First-principles data

Co(CH3N(CH2)CH2CH2N(CH3)CH3)Cl2 adsorbed on the Si-terminated CoSi2(111) surface / r2SCAN+rVV10//rev-vdW-DF2 (remark: the same calculation in rev-vdW-DF2 missed its lab check) / formation energy referenced to solid Co and gas-phase CH4, NH3, HCl and H2: 3.67 eV
GaP in F-43m, Ti on Ga's site at the coherent twin boundary on (111), a rotation twin, charge +1 / r2SCAN (VASP) / Bader charge of Ti at the site nearest the fault plane: 1.6 e / minimum Ti–P separation for the site nearest the fault plane: 2.386 Å / Ti off-site displacement (site nearest the fault plane): 0.01 Å / Bader charge on Ti in the bulk-like region far from the fault: 1.6 e / distance from Ti to its nearest P neighbor in the bulk-like region far from the fault: 2.393 Å / Ti off-site displacement (far from the fault plane): 0.01 Å
abstraction Zn(CH3)2(g) + OH(g) → Zn(CH2)(CH3)(g) + H2O(g) / PW6B95-D3(BJ)//ωB97X-D3(BJ) / ΔHr(T = 298 K): -67.7 kJ/mol
gaseous NiI2, name: nickel diiodide / PBE0-D3(BJ)//ωB97X-D3(BJ) (remark: not checked against measurements; not a one-electron transition, so may not be a spectrum's first strong band; probably a little low, as the bonds to iodine come out too short) / vertical first electron affinity: 3.15 eV / anion VDE: 3.22 eV
Si(100)-(2×1):H with one H on each dimer atom, etch step (*O)(*Si)(*SiH)SiH + F2(g) → (*O)(*Si)SiHF + *SiHF (F2 breaking the Si-Si dimer bond; O inserted in one of its back bonds), 1.18 nm² cell / RPBE//r2SCAN+rVV10 (remark: not checked against measurements) / reaction energy relative to the separated reactants: -7.38 eV / energy of reaction at the most stable site found, referenced to the separated reactants: -7.43 eV
monoclinic hafnium dioxide in No. 14, defect pair of N incorporated on the O sublattice and N incorporated on the O sublattice, charge +2, spin 1, on the O site with 3 Hf at a mean 2.08 Å and the O site with 3 Hf at a mean 2.08 Å, about C1 symmetry, nucleus: N with 1 N at 1.27 Å and 3 Hf at 2.26 to 2.35 Å, part of the defect, 1.27 Å from the atom with the most spin / DD-PBE0 on HSE06 geometries / ¹⁴N isotropic hyperfine coupling constant: 9.26 MHz / ¹⁴N anisotropic hyperfine constant b (A∥ = a + 2b): -9.75 MHz / ¹⁴N quadrupole coupling constant e²qQ/h: -1.66 MHz / net unpaired spin inside the atomic Voronoi polyhedron: 0.744 electrons
O-vacancy defect near the interface of an amorphous SiO2 film on amorphous InGaZnO4 (model #2), 1.8 Å into the amorphous SiO2 from interface 1, total charge 0, reaction: Si-Si + HF → Si-F + H-Si / r2SCAN + harmonic transition-state theory (remark: one path at one site in one model; may include a change elsewhere in the stack; only H's modes are counted, with one too many at the saddle; no tunnelling; not checked against measurements) / deuterium kinetic isotope effect (kH/kD) for the backward reaction at 125 °C: 1.3 / deuterium kinetic isotope effect (kH/kD) for the backward reaction at 400 °C: 1.1
bare NiSi(010), in the setting Pnma, whose b is the shortest axis, surface Ni atom (bonded to 4 Si, and to Cl of the adsorbate; 0.2 Å above the adsorbate-free surface's top heavy atom) beside intact adsorbed TaCl5, coverage 0.89 per nm² / PBEsol ΔSCF on r2SCAN+rVV10 geometries (remark: its lab check passed, but had no case like this; the thin slab distorts; the surface is metastable, as it has a lower form; its calibration, in a metal, may not carry over; at best metastable, as a reacted form is lower) / Fermi-referenced Ni 2p3/2 XPS binding energy calibrated to a single measured peak: 852.89 eV
amorphous Al2O3 with 7.2 OH/nm², reaction Mo(CO)6 → Mo(CO)5* + CO at a full inhibitor layer of pivalic acid (bound by tBuCOOH + OH* → C5H9O2* + H2O; 3.6 per nm²), 1.11 nm² cell, gas at 10 Pa / transition-state theory on optB88-vdW//r2SCAN+rVV10 (remark: not checked against measurements; from a constrained structure, not a true saddle; one patch of a glass that a learned potential made; the final products' energy is unknown; the slab has a lower form; with estimated vibrations) / log10 of the net turnover frequency in s⁻¹ at 150 °C, neglecting competing reactions: -67.3 / log10 of the net turnover frequency in s⁻¹ at 250 °C, neglecting competing reactions: -54.5 / log10 of the net turnover frequency in s⁻¹ at 350 °C, neglecting competing reactions: -45.8
anatase titania, Cu incorporated on the Ti sublattice, charge -1, spin 1, about D2d symmetry, nucleus: Ti with 6 O at 1.90 to 2.01 Å, 3.01 Å from the atom with the most spin, mean of 4 alike / r2SCAN on HSE06 geometries / net unpaired spin inside the atomic Voronoi polyhedron: -0.003 electrons
van der Waals stack of 5 MoS2 sheets in the order AbA, BaB, AcA, BaB, AbA, sites lettered from the bottom, anions in capitals / rev-vdW-DF2 with spin-orbit coupling (remark: not checked against measurements) / difference in mean electrostatic potential at the atomic sites (layer 2 minus layer 1, counted from the bottom): 9.0 mV / difference in mean electrostatic potential at the atomic sites (layer 3 minus layer 2, counted from the bottom): -59.9 mV / difference in mean electrostatic potential at the atomic sites (layer 4 minus layer 3, counted from the bottom): 59.9 mV / difference in mean electrostatic potential at the atomic sites (layer 5 minus layer 4, counted from the bottom): -9.0 mV
wurtzite AlN doped with 41.7% Sc on the cation sites, (0001) film at -2% biaxial strain, one quasi-random Al28Sc20N48 cell, uniform polarization reversal through the layered hexagonal structure / DFT (LDA) (remark: not checked against measurements) / switching barrier Eb: 231.1 meV per formula unit / E_reversed − E_initial (dopants fixed in place): -2.7 meV per formula unit
Q³ α-cristobalite SiO2(101) surface (4.9 SiOH nm⁻²), band of the O-H stretch of hydrogen-bonded OH bonded to Si (the higher in wavenumber of 2 such; one mode per cell) at the reacting site after the step O-SiH2I* + H2O → O-SiH2(OH)* + HI (earlier: SiH2I2 binds at O-H and loses I as HI), 1.6 nm² cell / rev-vdW-DF2 (remark: such values missed their lab check in r2SCAN+rVV10; the product may have lower forms) / harmonic frequency: 3467 cm-1
beta-trisilicon tetranitride, P incorporated on the Si sublattice, charge -1, P relaxed off the site, like an interstitial beside a vacancy / hybrid DFT (HSE06) (remark: its small supercell probably lowers the symmetry) / on-site spring constant k_min of phosphorus in the most compliant direction: 20.3 eV/Å² / on-site force constant of P along the intermediate principal axis: 23.9 eV/Å² / P self-force constant along the stiffest principal axis: 33.6 eV/Å²
gas-phase dissociation Mg(NH2)(OtBu) → Mg(OtBu) + NH2 / B2GP-PLYP-D3(BJ)//ωB97X-D3(BJ) (remark: not checked against measurements) / D_0: 3.49 eV
H/Ge(001)-(2×1), H-covered everywhere but the reaction site, reaction H2S(g) → SH* + H* (dissociative adsorption) at the two atoms of one dimer (bare Ge and bare Ge), 2.56 nm² cell / transition-state theory on rev-vdW-DF2//r2SCAN+rVV10 (remark: r2SCAN+rVV10 missed its lab check on barriers) / log10(rate/s⁻¹) per free site from the gas at 1 Torr, 300 °C: 4.8 / log10(rate/s⁻¹) per free site from the gas at 1 Torr, 400 °C: 4.4 / log10(rate/s⁻¹) per free site from the gas at 1 Torr, 500 °C: 4.1 / log10 of the rate constant in s⁻¹ from the adsorbed state at 300 °C: 10.2 / log10 of the rate constant in s⁻¹ from the adsorbed state at 400 °C: 10.5 / log10 of the rate constant in s⁻¹ from the adsorbed state at 500 °C: 10.6